With r2SCAN, we obtain for GaCuZr (P6₃/mmc) a magnetic moment of 0.0 μB per atom.
With r2SCAN, we obtain for CdLaCsTe₃ (Cmcm) a magnetic moment of 0.0 μB per atom.
With r2SCAN+U, we obtain for VMnCuO₄ (Cmcm) a magnetic moment of 0.0 μB per atom.
Calculations on SnPd₂Ge (Pbcm) with r2SCAN yield a magnetic moment of 0.0 μB per atom.
With HSE06, we obtain for AgSbS (Pnma) a magnetic moment of 0.0 μB per atom.
Calculations on MnTi₃ (Fm3̄m) with r2SCAN yield a magnetic moment of 0.3 μB per atom.
Calculations on Zr2Fe3Ge (P63/mmc) with r2SCAN yield a magnetic moment of 0.8 μB per atom.
Calculations on BaSr2MgO4 (Cmmm) with r2SCAN yield a magnetic moment of 0.0 μB per atom.
With r2SCAN+rVV10, we obtain for Ca3PN (Pm-3m) a magnetic moment of 0.0 μB per atom.
Calculations on Al₂Rh (Fd3̄m) with r2SCAN yield a magnetic moment of 0.0 μB per atom.
Calculations on BeLi₂GeS₄ (I4̄2m) with r2SCAN yield a magnetic moment of 0.0 μB per atom.
Calculations on Ga₂Rb₃As₂ (Immm) with r2SCAN yield a magnetic moment of 0.0 μB per atom.
With r2SCAN, we obtain for VHfSi (I4/mmm) (remark: the magnetic order is undecided) a magnetic moment of 0.0 μB per atom.
Calculations on ZrSr₆O₈ (Fm3̄m) with r2SCAN+rVV10 yield a magnetic moment of 0.0 μB per atom.
With r2SCAN, we obtain for ScNaS₂ (R3̄m) a magnetic moment of 0.0 μB per atom.
With r2SCAN, we obtain for MoTiN₂ (Pmmn) a magnetic moment of 0.0 μB per atom.
Calculations on SnTe₂ (tin ditelluride) (P3̄m1) with rev-vdW-DF2 yield a magnetic moment of 0.0 μB per atom.
With r2SCAN, we obtain for Mo₄FeSr₅O₁₅ (C2/m) (remark: the magnetic order is undecided) a magnetic moment of 0.0 μB per atom.
Calculations on Nb4N5 (I4/m) with r2SCAN yield a magnetic moment of 0.0 μB per atom.
With r2SCAN, we obtain for BeLiKF₄ (P6₃) a magnetic moment of 0.0 μB per atom.
Calculations on Ag2HgGeSe4 (I-42m) with r2SCAN yield a magnetic moment of 0.0 μB per atom.
Calculations on perovskite gadolinium scandate with r2SCAN yield a magnetic moment of 0.0 μB per atom.
Calculations on Hf3Zr2Ni2 (Cmmm) with r2SCAN yield a magnetic moment of 0.0 μB per atom.
Calculations on GaCr₃N (P4̄m2) with r2SCAN yield a magnetic moment of 0.0 μB per atom.